{"compound": "LuBiTe3", "space_group": "R3m", "method": "r²SCAN+rVV10", "bulk modulus K [GPa]": 31}
{"compound": "NiGeO3", "space_group": "C2/c", "method": "r²SCAN+U+rVV10", "net magnetic moment μ [μ_B/atom]": 0.0}
{"compound": "Sr3Sc2O6(101)", "space_group": "I4/mmm", "method": "DFT-r2SCAN", "ionization energy [eV]": 4.7}
{"compound": "ordered Ga0.75Al0.25Se", "space_group": "P6_3mc", "method": "DFT-r2SCAN", "electronic contribution to the dielectric constant from r2SCAN": 6.51}